formula & case & theory & remark & dNN of Ag [Å] \\
\hline
interstitial Ag atom in amorphous SiOC with 9% C and no H & in the -1 charge state, mean over the most stable site of each cell & r2SCAN meta-GGA & this method missed its lab check; the glass is a bond-switching model & 2.29 \\